Crystal, Space group, Case, Method, Remark, Result
Sr3Zn3Al, P-1, "neutral Zn vacancy (next to 2 Zn), 28-atom cell", PBEsol, -, "near-Fermi-level density of states (DOS, window half-width ≈ 0.4 eV) 0.730 states/eV per atom"
Rh4CoNi5, "C2/m, #12", -, AM05, -, "near-Fermi-level density of states (DOS, window half-width ≈ 0.2 eV) 1.688 states/eV per atom; electron spin polarization in an energy window around EF -14.22 %; maximum local spin moment 1.695 μ_B"
(001) Hf2PtGa2 surface, "C2/m, #12", film thickness 8.6 Å, r2SCAN, -, "near-Fermi-level density of states (DOS, window half-width ≈ 0.2 eV) 0.525 states/eV per atom"
TaMo3Se7Te, "P1, #1", "substitutional P impurity at the Se site (P_Se) (site 1 of 7), sublattice concentration 1/14", HSE06+D3(BJ), doubtful: it includes the strain energy of another functional's geometry, ΔE_sub 1.46 eV
La2Cs2SeSTe2, "Pm, #6", -, HSE06, -, density 4.869 g/cm³; mean nearest-neighbour distance 3.207 Å; average distance between Se and its 3 nearest neighbours 3.059 Å; average distance between S and its 3 nearest neighbours 2.944 Å
(110) WRuGe2 surface, "Fm-3m, #225", film thickness 6.5 Å, r2SCAN, -, calculated VBM–CBM gap 0.00 eV
Mg2YNi, "Cmcm, #63", -, HSE06, doubtful: it includes the strain energy of another functional's geometry, heat of formation -0.25 eV per atom
(100) RhAsP surface, "P21/c, #14", film thickness 10.9 Å, PBEsol, -, IP 5.19 eV
Mo6SbAs, Pm-3, -, SevenNet-0 (machine-learned potential), -, polycrystalline shear modulus in the Voigt-Reuss-Hill approximation 65.50 GPa; E_Hill 178.2 GPa; maximum phonon frequency at Γ (simulation cell) 227.8 cm^-1; energy relative to the composition-weighted average of Mo3As and Mo3Sb in their Pm-3n forms -0.236 meV per atom; Voigt-Reuss-Hill Poisson ratio ν_VRH 0.360; polycrystalline longitudinal sound velocity 5.461 km s⁻¹
AgBC4N4 (silver tetracyanoborate), "P-43m, #215", "substitutional Au impurity at the B site (Au_B), sublattice concentration 1/4", HSE06, -, ΔE_sub 3.62 eV
PdIn, Pm-3m, "Bi substituting for Pd, 1 in 16", PET-OMat-S (machine-learned potential), -, ΔE_sub 2.56 eV
Cs4HClBr2, P2/m, -, LDA, -, calculated largest spacing between adjacent energy levels near the Fermi level 2.990 eV; calculated energy of the lowest unoccupied state relative to the highest occupied state 2.990 eV
YAuBi2, -, "(101) film, about 8 Å thick ({112} on the underlying tetragonal axes), with Sb for the outermost Bi", BEEF-vdW, -, work function Φ 4.38 eV
Ba2Cu4SnGe3, "P-4m2, #115", -, HSE06, -, "near-Fermi-level density of states (DOS, window half-width ≈ 0.4 eV) 0.420 states/eV per atom"
Co3Zn, "P-6m2, #187", -, PBEsol+DMFT, -, largest lasting magnetic moment of any d shell in the paramagnetic regime 0.734 μ_B; max. d-shell μ_inst 1.616 μ_B
CoPt4Ni2Cu, "P4mm, #99", -, PET-OMat-S (machine-learned potential), -, heat of formation -0.11 eV per atom